Calculated properties

formula	space group	system	theory	remark	result
hydrogen interstitial near the interface of nitrided SiO₂ on polar 4H-SiC surfaces	-	1.5 Å into the amorphous SiO2 from interface 1, the Si face, (0001), of 4H-SiC against nitrided SiO2, bonded to 1 C at charge +2, bonded to 1 C at charge -1	HISS	one site in one model; includes a wider rearrangement of the stack; the same calculation in HSE06 missed its lab check	Et − Ev (0/-1), 4H-SiC 3.27 eV
TaCl₅* → TaCl₄* + Cl* on the Si-terminated TaSi₂(101̄2) surface	-	-	harmonic transition-state theory on optB88-vdW//rev-vdW-DF2	the same calculation in rev-vdW-DF2 missed its lab check on barriers	log10 kf(200 °C) in s⁻¹ 10.3; log10 kf(300 °C) in s⁻¹ 10.8; log10 kf(400 °C) in s⁻¹ 11.1; log10 of the backward rate constant in site⁻¹ s⁻¹ at 300 °C and unit coverages 6.8; log10 of the reactive sticking coefficient at 300 °C 0.0
gas-phase silylation Mo((CH3)3CN)2(N(CH3)2)2 + Si2H6 → Mo((CH3)3CN)2(N(CH3)2)(SiH3) + SiH3N(CH3)2	-	-	r2SCAN-D4//ωB97X-D3(BJ)	not checked against measurements	enthalpy of activation at 298 K (singlet pathway, from separated reactants) 67.5 kJ/mol
hydrogen-terminated Ge(110) surface	-	reaction SiH2Cl2(g) + H* → SiHCl2* + H2(g) (exchange with a surface group; the two bonds swap partners) at a surface Ge atom, A = 1.36 nm² per surface cell	r2SCAN+rVV10	not checked against measurements	activation barrier relative to the adsorbed state 2.12 eV; ΔETS with reactants at infinite separation as reference 1.89 eV; reverse activation energy from the adsorbed products 2.28 eV; effective energy barrier including the desorption step (largest climb from any state to any later state) 2.12 eV
HfO₂:Dy (Pca2₁, 6.25% cation-site substitution, 1.56% of O sites vacant for charge balance)	-	stress-free, Hf₃₀Dy₂O₆₃ SQS supercell, one configuration	LDA	not checked against measurements	a 5.196 Å; lattice parameter b 4.993 Å; c lattice parameter 5.027 Å
wurtzite Al₀.₆₇Sc₀.₃₃N with Si on 8.33% of the cation sites and C on 8.33% of the anion sites	-	fully relaxed, single Al₂₈Sc₁₆Si₄C₄N₄₄ SQS, single domain	r²SCAN	the same calculation in r2SCAN+rVV10 missed its lab check	piezoelectric tensor component d33 21.8 pm/V; piezoelectric tensor component d31 -7.7 pm/V; piezoelectric tensor component d15 -1.9 pm/V; effective d33,f of a film clamped by its substrate, along c 12.59 pm/V
orthorhombic PdNbSi	Pnma	crystal structure from r2SCAN, cell edges b, a, c in order of increasing length	GGA-PBEsol	-	product of bulk resistivity and electron mean free path for current along a, with constant mean free path 18.8 ×10⁻¹⁶ Ω m²; ρλ along the b axis at constant λ 20.1 ×10⁻¹⁶ Ω m²; ρλ along the c axis at constant λ 17.5 ×10⁻¹⁶ Ω m²; product of bulk resistivity and electron mean free path ρ0λ (constant λ, conductivity averaged over directions) 18.7 ×10⁻¹⁶ Ω m²
free-standing HfO₂ slab (parent phase: polar orthorhombic Pca21, orientation: (111), cation layers: 5)	-	polar c axis, coverage of 3 NH₃ per 45 Å² on each face	PBEsol on r2SCAN+rVV10 geometries	not checked against measurements	polymorph energy of the bulk from which the slab was cut, measured from the monoclinic (P21/c) bulk 60.0 meV per cation